{"formula": "gallium mononitride", "sg": "R3m", "case": "at p = 7.5 GPa", "xc": "r2SCAN+D4", "mean electronic relative permittivity": 5.325, "long-wavelength refractive index (mean over directions)": 2.308, "birefringence (extraordinary less ordinary index)": 0.015, "experimental value": "GaN (wurtzite, P63mc) at ambient pressure: electronic permittivity = 5.4, refractive index = 2.29 (at 1240 nm)"}
{"formula": "CsIrTe2", "sg": "P-3m1", "xc": "GGA-PBEsol", "remark": "doubtful", "mean electronic relative permittivity": 12.60, "long-wavelength refractive index (mean over directions)": 3.550}
{"formula": "Mg2Cd3S2Se3", "sg": "R3m", "case": "in the unit cell of Mg2Zn3S2Se3", "xc": "r²SCAN", "mean electronic relative permittivity": 5.210, "long-wavelength refractive index (mean over directions)": 2.283}
{"formula": "Mg2Zn2S3Te", "sg": "Amm2", "case": "[010] axis strained by -3.6%, remaining dimensions unchanged", "xc": "GGA-PBEsol", "remark": "doubtful", "mean electronic relative permittivity": 5.760, "long-wavelength refractive index (mean over directions)": 2.400}
{"formula": "Zn3S2Te", "sg": "I-4m2", "xc": "GGA-PBEsol", "remark": "doubtful", "mean electronic relative permittivity": 7.239, "mean lattice thermal conductivity at 300 K [W/(m K)]": 12.04, "lattice thermal conductivity across the c axis at 300 K [W/(m K)]": 13.93, "mean lattice thermal conductivity at 300 K with a single isotope of each element [W/(m K)]": 12.70, "long-wavelength refractive index (mean over directions)": 2.691}
{"formula": "rock-salt lead monotelluride", "case": "under uniaxial strain of +0.75% in the [110] direction", "xc": "r²SCAN", "remark": "doubtful", "mean electronic relative permittivity": 22.65, "long-wavelength refractive index (mean over directions)": 4.759, "experimental value": "PbTe (NaCl type, Fm-3m): electronic permittivity = 34 (4.2 K, from magnetoplasma fit, n-type, strip-line magnetoplasma spectroscopy); unstrained PbTe (Fm-3m): refractive index = 5.5 (at 10600 nm, 298 K)"}
{"formula": "calcium trisulfide", "sg": "P-42_1m", "xc": "r2SCAN+D3(BJ)", "mean electronic relative permittivity": 6.661, "long-wavelength refractive index (mean over directions)": 2.581}
{"formula": "TlInSeCl6", "sg": "I-4", "case": "under uniaxial strain of -1.6% in the [001] direction", "xc": "r²SCAN", "mean electronic relative permittivity": 4.538, "long-wavelength refractive index (mean over directions)": 2.130}
{"formula": "Mg4Zn4Se3S5", "sg": "P1", "xc": "GGA-PBEsol", "mean electronic relative permittivity": 5.307, "long-wavelength refractive index (mean over directions)": 2.304}
{"formula": "In2SnS5", "sg": "P1", "xc": "r²SCAN", "mean electronic relative permittivity": 4.987, "long-wavelength refractive index (mean over directions)": 2.233}
{"formula": "K2Tl2SeS3", "sg": "Fmm2", "xc": "r²SCAN", "mean electronic relative permittivity": 5.731, "long-wavelength refractive index (mean over directions)": 2.394}
{"formula": "NaIrSe2", "sg": "R-3m", "xc": "GGA-PBEsol", "remark": "doubtful", "mean electronic relative permittivity": 12.59, "long-wavelength refractive index (mean over directions)": 3.548}
{"formula": "Rb2CsTcO4", "sg": "I-4", "xc": "GGA-PBEsol", "remark": "doubtful", "mean electronic relative permittivity": 3.483, "long-wavelength refractive index (mean over directions)": 1.866}
{"formula": "AuPbAs", "sg": "R3m", "xc": "HLE16", "remark": "doubtful", "mean electronic relative permittivity": 12.92, "long-wavelength refractive index (mean over directions)": 3.595}
{"formula": "K3YNb2O8", "sg": "P-3m1", "xc": "r2SCAN+D3(BJ)", "mean electronic relative permittivity": 3.091, "long-wavelength refractive index (mean over directions)": 1.758, "birefringence (extraordinary less ordinary index)": 0.039}
{"formula": "LaPbO2Br", "sg": "I4mm", "xc": "GGA-PBEsol", "mean electronic relative permittivity": 5.170, "long-wavelength refractive index (mean over directions)": 2.274, "birefringence (extraordinary less ordinary index)": -0.092}
{"formula": "silicon(IV) oxide", "sg": "C222_1", "case": "+3.6% shear deformation between [100] and [010]", "xc": "r2SCAN+D3(BJ)-ATM", "mean electronic relative permittivity": 2.154, "long-wavelength refractive index (mean over directions)": 1.468, "experimental value": "unstrained SiO2 (amorphous): electronic permittivity = 2.13 (293 K, square of refractive index), refractive index = 1.458 (fibre core)"}
{"formula": "Ga5N3O3", "sg": "Pmm2", "xc": "r2SCAN+D3(BJ)", "mean electronic relative permittivity": 4.272, "long-wavelength refractive index (mean over directions)": 2.067}
{"formula": "Rb2K2Na4Se3S", "sg": "I4mm", "xc": "r²SCAN", "mean electronic relative permittivity": 3.476, "long-wavelength refractive index (mean over directions)": 1.865, "birefringence (extraordinary less ordinary index)": -0.002}
{"formula": "calcium pyrotantalate", "sg": "Cmcm", "case": "at p = 20 GPa", "xc": "EV93", "mean electronic relative permittivity": 4.415, "long-wavelength refractive index (mean over directions)": 2.101}
{"formula": "CdZn4STe4", "sg": "I-4", "case": "on the lattice of MgZn4STe4", "xc": "GGA-PBEsol", "remark": "doubtful", "mean electronic relative permittivity": 8.702, "long-wavelength refractive index (mean over directions)": 2.950}
{"formula": "NaSr2LaSe4", "sg": "P2/m", "case": "-1% biaxial strain in the (001) plane", "xc": "r2SCAN+D3(BJ)", "mean electronic relative permittivity": 5.136, "long-wavelength refractive index (mean over directions)": 2.266}
{"formula": "KNa2Au3C6", "sg": "C2/m", "xc": "r²SCAN", "mean electronic relative permittivity": 4.367, "long-wavelength refractive index (mean over directions)": 2.090}
{"formula": "K2AlGaSe4", "sg": "I-4", "xc": "r²SCAN", "mean electronic relative permittivity": 4.595, "long-wavelength refractive index (mean over directions)": 2.144, "birefringence (extraordinary less ordinary index)": -0.072}
{"formula": "YSc2AlO6", "sg": "R3", "xc": "r²SCAN", "mean electronic relative permittivity": 3.819, "long-wavelength refractive index (mean over directions)": 1.954, "birefringence (extraordinary less ordinary index)": -0.056}
{"formula": "Sr2InO3H", "sg": "I4mm", "xc": "DFT-LDA", "mean electronic relative permittivity": 4.202, "long-wavelength refractive index (mean over directions)": 2.050, "birefringence (extraordinary less ordinary index)": 0.019}
{"formula": "Ga5P4Sb", "sg": "I-4m2", "xc": "GGA-PBEsol", "remark": "doubtful", "mean electronic relative permittivity": 12.22, "long-wavelength refractive index (mean over directions)": 3.495}
{"formula": "SrLaPSe", "sg": "R3m", "case": "+0.8% biaxial strain parallel to (0001)", "xc": "GGA-PBEsol", "remark": "doubtful", "mean electronic relative permittivity": 8.930, "long-wavelength refractive index (mean over directions)": 2.988}
{"formula": "CdAlGeN3", "sg": "P2_1", "xc": "GGA-PBEsol", "mean electronic relative permittivity": 5.873, "long-wavelength refractive index (mean over directions)": 2.423}
{"formula": "Sr3TaN3", "sg": "Cmcm", "xc": "SG4", "remark": "doubtful", "mean electronic relative permittivity": 7.669, "long-wavelength refractive index (mean over directions)": 2.769}
{"formula": "cesium hexafluorostannate(IV)", "sg": "P-3m1", "xc": "AM05", "mean electronic relative permittivity": 2.266, "long-wavelength refractive index (mean over directions)": 1.505, "birefringence (extraordinary less ordinary index)": -0.022}
{"formula": "Na2PbGeSe4", "sg": "Cm", "xc": "GGA-PBEsol", "mean electronic relative permittivity": 9.597, "long-wavelength refractive index (mean over directions)": 3.098}